Simulation summary

- Ga3Rh4Sc2 (space group C2/m, No. 12): r2SCAN meta-GGA scandium 3d density of states at the Fermi energy per eV per scandium atom 0.25, rhodium 4d density of states at the Fermi energy per eV per rhodium atom 0.22, gallium 4s density of states at the Fermi energy per eV per gallium atom 0.038, gallium 4p density of states at the Fermi energy per eV per gallium atom 0.19
- Au6SiBi2 (space group Fm-3m, No. 225): r2SCAN meta-GGA shortest Au–Si bond length 2.46 angstrom, shortest Au–Bi bond length 3.20 angstrom
- CrTiO8S (space group P1, No. 1): r2SCAN meta-GGA volume 14.7 A^3/atom
- AlSr2S8O28 (space group P21/c, No. 14): r2SCAN meta-GGA n(Al 3p) per atom summed over filled states 0.8, barycentre of the filled part of the Al 3p band referenced to the Fermi energy -6.99 eV, n(S 3p) per atom summed over filled states 1.3, barycentre of the filled part of the S 3p band referenced to the Fermi energy -6.41 eV, n(O 2p) per atom summed over filled states 4.8, barycentre of the filled part of the O 2p band referenced to the Fermi energy -2.98 eV
- ZnAuPdNi (space group F-43m, No. 216): r2SCAN meta-GGA ⟨q_Bader⟩(Ni) 0.25 e, ⟨q_Bader⟩(Pd) -0.30 e, ⟨q_Bader⟩(Au) -0.55 e, ⟨q_Bader⟩(Zn) 0.60 e
- AuMn (space group P4/mmm, No. 123): r2SCAN meta-GGA Mn-site μ_spin magnitude (incl. SOC) 4.20 μ_B
- Sr2GdWO6 (space group C2/m): HSE06 hybrid DFT theoretical direct band gap 1.31 eV
- NiFeCaGe2 (space group I-4m2, No. 119): r2SCAN meta-GGA n(Ge 4p) per atom summed over filled states 3.4, barycentre of the filled part of the Ge 4p band referenced to the Fermi energy -3.21 eV
- Sn2CrSr3O9 (space group C2/m, No. 12): r²SCAN+U ⟨q_Bader⟩(Sr) 1.64 e, ⟨q_Bader⟩(Cr) 2.13 e, ⟨q_Bader⟩(Sn) 2.61 e, ⟨q_Bader⟩(O) -1.36 e
- CuCa6N (space group C2/m, No. 12): r²SCAN+rVV10 Bader volume averaged over Ca sites 27.5 Å3, Bader volume averaged over Cu sites 56.3 Å3, Bader volume averaged over N sites 22.6 Å3
- BaCoSe2O6 (space group Pnma, No. 62): HSE06 hybrid DFT theoretical band gap 4.44 eV
- YbGa6 (space group P4/nbm): r2SCAN meta-GGA Bader volume averaged over Yb sites 17.2 Å3, Bader volume averaged over Ga sites 19.6 Å3
- HfGe (space group Cmcm, No. 63): r2SCAN meta-GGA mean interband ε″ (800–2500 nm) 36
- In3ZnY8 (space group P63mc, No. 186): r2SCAN meta-GGA yttrium 4d density of states at the Fermi energy per eV per yttrium atom 0.71, zinc 3d density of states at the Fermi energy per eV per zinc atom 0.016, indium 5s density of states at the Fermi energy per eV per indium atom 0.010, indium 5p density of states at the Fermi energy per eV per indium atom 0.20
- Cd4Rh3Li (space group I4/mmm, No. 139): r2SCAN meta-GGA n(Rh 4d) per atom summed over filled states 8.8, barycentre of the filled part of the Rh 4d band referenced to the Fermi energy -1.70 eV, n(Cd 4d) per atom summed over filled states 10, barycentre of the filled part of the Cd 4d band referenced to the Fermi energy -8.73 eV
- Lu3Pd4 (space group R-3): r2SCAN meta-GGA shortest Lu–Pd bond length 2.81 angstrom, distance between nearest palladium atoms 2.83 angstrom